Calculated properties

crystal & symmetry & case & functional & remark & result \\
\hline
KInSe2 & P-3m1 & - & rev-vdW-DF2 & - & elastic constant C13 17.41 GPa; elastic constant C33 72.01 GPa; elastic constant C44 20.70 GPa; Poisson's ratio (Hill average) 0.265; longitudinal speed of sound in a polycrystal 3.738 km/s; transverse speed of sound in a polycrystal 2.114 km/s \\
tetragonal Cs2SeI4 & I4/mmm & (001) in-plane biaxial strain of +3%, no out-of-plane cell relaxation & HSE06 hybrid DFT & - & calculated smallest direct gap 2.454 eV \\
orthorhombic La3Y3MgIn2Al3 & Imm2 & - & PET-OMat-S (machine-learned potential) & - & shear modulus (Hill average) 27.12 GPa; Young's modulus (Hill average) 69.14 GPa; highest zone-centre vibration of the computed cell 218.6 cm⁻¹; energy of mixing from LaYInAl and LaYMgAl in the F-43m structure -3.529 meV/atom; Poisson's ratio (Hill average) 0.275; longitudinal speed of sound in a polycrystal 4.101 km/s \\
monoclinic Ba3WO6 & C2/m & - & AM05 & - & mean electron mass 0.74 electron masses \\
triclinic Zn2GeSiSb3As & P1 & - & BEEF-vdW & - & volume 27.9 Å³ per atom \\
tetragonal ScCo2BSi & I4mm & - & DFT-LDA & - & energy of formation -0.79 eV per atom \\
rhombohedral SnCd3SSe3 & R3m & under 1 GPa pressure & HSE06 hybrid DFT & - & volume 23.0 Å³ per atom \\
tetragonal Na2HgS2 & I4/mmm & - & r2SCAN meta-GGA & - & density 3.991 g/cm³; mean distance to the nearest neighbour 2.538 Å; lattice constant a 4.060 Å; lattice constant c 15.68 Å; mean distance from the S site to its first shell of neighbours 2.310 Å \\
rhombohedral AuCd & R-3m & cell parameters taken from AuAg & HSE06 hybrid DFT & - & density of states within about 0.2 eV of the Fermi level 0.236 states/eV per atom; mean Fermi velocity 14.60 10⁵ m/s \\
monoclinic Na2Al2STeSe2 & C2 & - & r2SCAN meta-GGA & - & mean electron mass 0.25 electron masses \\
hexagonal RbBeSb & P-6m2 & - & DFT (PBEsol) & - & hole mass (harmonic mean over directions) 0.306 m_e; shear modulus (Hill average) 23.47 GPa; Young's modulus (Hill average) 56.81 GPa; elastic constant C11 92.06 GPa; elastic constant C12 24.50 GPa \\
rhombohedral Ba3Ca3BiSb2H3 & R32 & - & SevenNet-0 (machine-learned potential) & - & energy of formation -0.84 eV per atom \\
monoclinic GeSSe & P2_1/c & - & PET-OMAD-S+D3(BJ) (machine-learned potential) & - & shear modulus (Hill average) 13.07 GPa; Young's modulus (Hill average) 32.76 GPa; highest zone-centre vibration of the computed cell 407.6 cm⁻¹; Poisson's ratio (Hill average) 0.254 \\
orthorhombic ZrGeO4 & Cmmm & (001)-plane biaxial strain: +0.75% & WC & - & calculated smallest direct gap 1.359 eV \\
GaAl4AsSb4 & R3m & -3% biaxial strain in the (0001) plane & PET-MAD-S 1.6 (machine-learned potential) & - & lowest optical phonon at the zone centre (negative if imaginary) 38.60 cm⁻¹ \\
rhombohedral CaTaN2 & R-3m & - & r2SCAN meta-GGA & - & lattice constant a 3.164 Å; lattice constant c 16.63 Å; density 8.605 g/cm³; mean distance to the nearest neighbour 2.236 Å \\
rhombohedral Ba2CuSi & R3m & cell parameters taken from Ba2PtSi & HSE06 hybrid DFT & - & calculated band gap 0.00 eV \\
orthorhombic SrN6 & Fddd & under 7.5 GPa pressure & r2SCAN meta-GGA & - & calculated smallest direct gap 4.049 eV \\
trigonal LaAuCdSb2 & P3m1 & - & r2SCAN meta-GGA & without LO-TO splitting & top optical phonon 150 cm⁻¹ \\
orthorhombic AgRhGeS4 & Imma & - & DFT (PBEsol) & - & transverse speed of sound in a polycrystal 2.732 km/s; elastic Debye temperature 345.6 K \\
orthorhombic YAgS2 & P2_12_12_1 & - & DFT (PBEsol) & - & static permittivity 17.0 \\
tetragonal Ti8NbVCo2 & I4/mmm & (001)-plane biaxial strain: +1% & HSEsol+SOC & - & calculated band gap 0.00 eV \\
hexagonal Ni3In & P6_3/mmc & (11-20)-plane biaxial strain: +4.5% & PET-OMat-S (machine-learned potential) & - & lowest optical phonon at the zone centre (negative if imaginary) 77.91 cm⁻¹ \\
cubic Mg2C & Fm-3m & (001)-plane biaxial strain: -1.5% & vdW-DF3-opt1 & - & lowest optical phonon at the zone centre (negative if imaginary) 372.7 cm⁻¹ \\